First-principles data

HSE06 hybrid DFT run on substrate-free 1L 2H-MoS2 with one As adatom (remark: the same atoms are lower as another defect; such sites, shapes and spins missed their lab check) finished: net spin moment (charge +1) = 2 μB, distance from the As atom to its nearest neighbour, S (charge +1) = 2.24 Å, height of the As atom above the sheet's outer atomic plane (charge +1) = 2.20 Å, Bader charge of the As atom (charge +1) = 0.55 e, net spin moment (charge 0) = 1 μB, distance from the As atom to its nearest neighbour, S (charge 0) = 2.16 Å
HSE06 hybrid DFT run on C on Si's site near the interface of nitrided SiO2 on the polar faces of 4H-SiC, 1.1 Å into the 4H-SiC from interface 2, the C face, (000-1), of 4H-SiC against nitrided SiO2, at a site bonded to 2 C + 2 N (remark: one site in one model) finished: net spin moment (charge state -2) = 0.00 μB, length of the C atom's shortest bond, to C (charge state -2) = 1.378 Å, intrinsic atomic orbital (IAO) charge of the C atom (charge state -2) = 0.16 e
HSE06 hybrid DFT run on V_Si decorated with H near the a-SiO2/a-InGaZnO4 interface, 1.8 angstroms inside the SiO2 (amorphous) from interface 1 (remark: one site in one model) finished: net spin moment (charge state -1) = 0.00 μB, length of the H atom's shortest bond, to O (charge state -1) = 0.985 Å, intrinsic atomic orbital (IAO) charge of the H atom (charge state -1) = 0.40 e
HSE06 hybrid DFT run on an O vacancy with added H near the interface of Al2O3 on In-terminated InAs(001), 0.4 Å into the amorphous Al2O3 from interface 1, the upper cation-terminated (001) face of InAs against Al2O3 (remark: one site in one model) finished: net spin moment (charge state +1) = 0.00 μB, length of the H atom's shortest bond, to Al (charge state +1) = 1.860 Å, intrinsic atomic orbital (IAO) charge of the H atom (charge state +1) = -0.23 e
HSE06 hybrid DFT run on interstitial Si near the interface of SiO2 on Si(001) (model 3), in SiO2 (amorphous), d = 0.2 Å from interface 1, bonded neighbours 2 O + 2 Si and 1 O + 2 Si in charge states +2 and 0, respectively (remark: one site in one model) finished: net spin moment (charge state +2) = 0.00 μB, length of the Si atom's shortest bond, to O (charge state +2) = 1.750 Å, intrinsic atomic orbital (IAO) charge of the Si atom (charge state +2) = 0.77 e
HSE06 hybrid DFT run on oxygen vacancy with incorporated chlorine near the interface between amorphous HfO2 and the amorphous InGaZnO4 beneath it, 0.0 angstroms inside the HfO2 (amorphous) from interface 1 (remark: one site in one model) finished: net spin moment (charge state +1) = 0.00 μB, length of the Cl atom's shortest bond, to Zn (charge state +1) = 2.436 Å, intrinsic atomic orbital (IAO) charge of the Cl atom (charge state +1) = -0.38 e
HSE06 hybrid DFT run on a Si dangling bond (backed by two Si and one O) with Sb in place of the Si near the interface of Al2O3 on Si(001), 0.6 Å into the Si from interface 2, the lower (001) face of Si against Al2O3 (remark: one site in one model) finished: net spin moment (charge state -2) = 0.00 μB, length of the Sb atom's shortest bond, to Si (charge state -2) = 2.542 Å, intrinsic atomic orbital (IAO) charge of the Sb atom (charge state -2) = -0.17 e
HSE06 hybrid DFT run on carbon substituting for oxygen together with added hydrogen near the amorphous HfO2/amorphous InGa3Zn2O8 interface, 0.1 angstroms inside the HfO2 (amorphous) from interface 1 (remark: one site in one model; the passivant doesn't stay bonded at the defect) finished: net spin moment (charge state +7) = 0.00 μB
HSE06 hybrid DFT run on near-interfacial Ga_i defect in an a-HfO2/a-In3GaZn2O8 stack, 2.6 Å into the amorphous In3GaZn2O8 from interface 2, bonded to 4 O at charge +3 (remark: one site in one model) finished: net spin moment (charge state +3) = 0.00 μB, length of the Ga atom's shortest bond, to O (charge state +3) = 1.843 Å, intrinsic atomic orbital (IAO) charge of the Ga atom (charge state +3) = 0.99 e
HSE06 hybrid DFT run on H interstitial near the Al2O3/4H-SiC(0001) interface, 2.5 Å into the 4H-SiC from interface 2, the C face, (000-1), of 4H-SiC against Al2O3, bonded to 1 C + 1 Si at charge +1, bonded to 1 C at charge -1 (remark: one site in one model) finished: net spin moment (charge state +1) = 0.00 μB, length of the H atom's shortest bond, to C (charge state +1) = 1.103 Å, intrinsic atomic orbital (IAO) charge of the H atom (charge state +1) = 0.12 e
HSE06 hybrid DFT run on an O vacancy near the interface of Al2O3/SiO2 on Si(001), 0.9 Å into the amorphous SiO2 from interface 4, the lower (001) face of Si against SiO2, at a site bonded to 2 Si (remark: one site in one model) finished: net spin moment (charge state +1) = 1 μB, shortest distance across the vacancy, Si-Si (charge state +1) = 4.05 Å, largest Hirshfeld spin of one atom, on Si (charge state +1) = 0.55 μB
HSE06 hybrid DFT run on carbon substituting for oxygen together with added hydrogen near the amorphous Al2O3/amorphous InGa3Zn2O8 interface, 1.0 angstroms inside the InGa3Zn2O8 (amorphous) from interface 1 (remark: one site in one model; the passivant doesn't stay bonded at the defect) finished: net spin moment (charge state +4) = 1 μB, largest Hirshfeld spin of one atom, on C (charge state +4) = 0.48 μB
HSE06 hybrid DFT run on an As vacancy with added H near the interface of Al2O3 on Ga-terminated GaAs(001), 1.7 Å into the GaAs from interface 1, the upper cation-terminated (001) face of GaAs against Al2O3 (remark: one site in one model; the passivant doesn't stay bonded at the defect; its depth differs with its charge) finished: net spin moment (charge state 0) = 0.00 μB, length of the H atom's shortest bond, to O (charge state 0) = 1.006 Å, intrinsic atomic orbital (IAO) charge of the H atom (charge state 0) = 0.39 e
HSE06 hybrid DFT run on oxygen vacancy near the a-La2O3/a-HfO2 interface, a-HfO2 side, 0.4 Å from interface 2, local coordination 3 Hf + 1 La (remark: one site in one model) finished: net spin moment (charge state 0) = 0.00 μB, shortest distance across the vacancy, Hf-Hf (charge state 0) = 3.27 Å
RPBE-D3(0) on r2SCAN+rVV10 geometries run on lone B atom on free-standing 2D h-BN with a 6-atom ring vacancy, the pore rim of 6 atoms each carrying one H, at its landing site finished: net spin moment = 1 μB
HSE06+D3(BJ) run on a Se vacancy with added 2 H near the interface of amorphous Al2O3 on monolayer WSe2, 1.6 Å into the monolayer WSe2 from interface 1 (remark: one site in one model) finished: net spin moment (charge state -1) = 1 μB, largest Hirshfeld spin of one atom, on W (charge state -1) = 0.51 μB
HSE06 hybrid DFT run on an N vacancy with added H near the interface of pseudomorphic Al0.25Ga0.75N on GaN(0001), 1.0 Å into the Al0.25Ga0.75N from interface 1, the Ga face, (0001), of GaN against Al0.25Ga0.75N (remark: one site in one model; the passivant doesn't stay bonded at the defect; its depth differs with its charge) finished: net spin moment (charge state +3) = 1 μB, length of the H atom's shortest bond, to N (charge state +3) = 1.029 Å, intrinsic atomic orbital (IAO) charge of the H atom (charge state +3) = 0.27 e, largest Hirshfeld spin of one atom, on Ga (charge state +3) = 0.17 μB
HSE06 hybrid DFT run on O_i near the m-HfO2(001)/a-SiO2 interface, 2.3 Å into the monoclinic HfO2 from interface 2, bonded to 3 Hf at charge 0, bonded to 3 Hf at charge -2 (remark: one site in one model; the defect moves or rebonds away from this site; its depth differs with its charge) finished: net spin moment (charge state -2) = 0.00 μB, length of the O atom's shortest bond, to Hf (charge state -2) = 2.017 Å, intrinsic atomic orbital (IAO) charge of the O atom (charge state -2) = -0.75 e
HSE06 hybrid DFT run on O vacancy with 2 N in place of 2 O beside it near the interface of SiO2 on the polar faces of GaN, a-SiO2/GaN(0001) Ga-face, interface 1, 0.7 Å into the a-SiO2 (remark: one site in one model; the defect moves or rebonds away from this site) finished: net spin moment (charge state -2) = 0.00 μB
HSE06 hybrid DFT run on an N dangling bond (backed by two Si) with added F near the interface of Si3N4 on the polar faces of GaN, 2.5 Å into the amorphous Si3N4 from interface 2, the N face, (000-1), of GaN against Si3N4 (remark: one site in one model; the passivant doesn't stay bonded at the defect; the defect moves or rebonds away from this site) finished: net spin moment (charge state 0) = 0.00 μB, length of the F atom's shortest bond, to Si (charge state 0) = 1.590 Å, intrinsic atomic orbital (IAO) charge of the F atom (charge state 0) = -0.52 e
HSE06 hybrid DFT run on near-interfacial oxygen vacancy in the Al2SiO5/GaN(0001) system, 4.0 Å from interface 1 into the amorphous Al2SiO5, Ga-polar (0001) GaN/Al2SiO5 interface, site with 2 Al + 1 Si neighbours (remark: one site in one model) finished: net spin moment (charge state 0) = 0.00 μB, shortest distance across the vacancy, Si-Al (charge state 0) = 2.55 Å
HSE06 hybrid DFT run on extra hydrogen atom in an interstitial position near the boundary between HfO2/SiO2 and the (001) face of Si0.75Ge0.25 strained to match silicon, 1.4 Å into the amorphous SiO2 from interface 4, the lower (001) face of Si0.75Ge0.25 against SiO2, bonded to 1 Si at charge +1, bonded to 1 Si at charge -1 (remark: one site in one model; its rebonding leaves an atom further out short of a bond) finished: net spin moment (charge state 0) = 1 μB, length of the H atom's shortest bond, to Si (charge state 0) = 1.485 Å, intrinsic atomic orbital (IAO) charge of the H atom (charge state 0) = -0.13 e, largest Hirshfeld spin of one atom, on Ge (charge state 0) = 0.46 μB
HSE06+D3(BJ) run on missing Mo atom near the interface between an amorphous SiO2 overlayer and monolayer MoS2, 3.1 Å deep in single-layer MoS2 (interface 2), S-coordinated site, CN = 6 (remark: one site in one model) finished: net spin moment (charge state +1) = 3 μB, shortest distance across the vacancy, S-S (charge state +1) = 2.07 Å, largest Hirshfeld spin of one atom, on Mo (charge state +1) = 0.56 μB
HSE06 hybrid DFT run on near-interface V_Si in the Hf0.5Zr0.5O2/SiO2/Si(001) gate stack, Si side of interface 1 (upper Si(001) face adjoining SiO2), depth 1.7 Å, site with 4 Si neighbors (remark: one site in one model) finished: net spin moment (charge state -2) = 0.00 μB, shortest distance across the vacancy, Si-Si (charge state -2) = 2.74 Å
HSE06 hybrid DFT run on H_i near the o-Hf0.5Zr0.5O2(100)/a-Al2O3 interface, 1.4 Å into the orthorhombic Hf0.5Zr0.5O2 from interface 1, bonded to 1 O + 1 Zr at charge +1, bonded to 2 Hf + 1 Zr at charge -2 (remark: one site in one model) finished: net spin moment (charge state -1) = 0.00 μB, length of the H atom's shortest bond, to Hf (charge state -1) = 1.955 Å, intrinsic atomic orbital (IAO) charge of the H atom (charge state -1) = -0.25 e
HSE06 hybrid DFT run on near-interface O vacancy in Si2N2O/Si(001), layer: amorphous Si2N2O, distance from interface 1: 0.3 Å, bonded atoms: 2 Si (remark: one site in one model; the carrier is trapped on other atoms nearby) finished: net spin moment (charge state +1) = 1 μB, shortest distance across the vacancy, Si-Si (charge state +1) = 2.86 Å, largest Hirshfeld spin of one atom, on Si (charge state +1) = 0.22 μB
HSE06 hybrid DFT run on an O vacancy near the interface of SiO2 on Si0.75Ge0.25(110) strained to Si, 5.1 Å into the amorphous SiO2 from interface 1, at a site bonded to 2 Si (remark: one site in one model; its rebonding leaves an atom further out short of a bond; the defect moves or rebonds away from this site) finished: net spin moment (charge state +2) = 0.00 μB, shortest distance across the vacancy, Si-Si (charge state +2) = 3.03 Å
HSE06 hybrid DFT run on near-interface H_i at the In0.5Ga0.5As(110)/Al2O3 interface, 0.3 Å into the amorphous Al2O3 from interface 2, the lower (110) face of In0.5Ga0.5As against Al2O3, bonded to 1 As at charge +1, bonded to 1 As at charge -1 (remark: one site in one model) finished: net spin moment (charge state 0) = 1 μB, length of the H atom's shortest bond, to As (charge state 0) = 1.512 Å, intrinsic atomic orbital (IAO) charge of the H atom (charge state 0) = 0.00 e, largest Hirshfeld spin of one atom, on Ga (charge state 0) = 0.37 μB
rev-vdW-DF2 on r2SCAN+rVV10 geometries run on one He atom on a free-standing trigonal prismatic (1H) MoTe2 monolayer with one top-plane Te atom removed, at the penetration transition state finished: net spin moment = 0.00 μB, size of the largest atomic moment that opposes the main one (in its PAW sphere) = 0.53 μB, size of the largest atomic moment (in its PAW sphere) = 0.54 μB
HSE06 hybrid DFT run on V_O near the a-SiO2/β-Ga2O3(-201) interface, 3.8 Å into β-Ga2O3 from interface 2, site bonded to 3 Ga (remark: one site in one model) finished: net spin moment (charge state 0) = 0.00 μB, shortest distance across the vacancy, Ga-Ga (charge state 0) = 2.50 Å
HSE06-D3(BJ) on r2SCAN+rVV10 geometries run on one Br atom on free-standing graphene with a four-atom hole (one C and its three neighbours) whose 6 rim atoms each carry one H, at the transition state for passing through finished: net spin moment = 1 μB
HSE06+D3(BJ) run on extra oxygen atom in an interstitial position near the boundary between HfO2 (amorphous) and MoS2 (monolayer), 0.2 Å into the monolayer MoS2 from interface 2, bonded to 1 Hf + 1 S at charge 0, bonded to 1 H + 2 Hf at charge -2 (remark: one site in one model) finished: net spin moment (charge state 0) = 0.00 μB, length of the O atom's shortest bond, to S (charge state 0) = 1.474 Å, intrinsic atomic orbital (IAO) charge of the O atom (charge state 0) = -0.84 e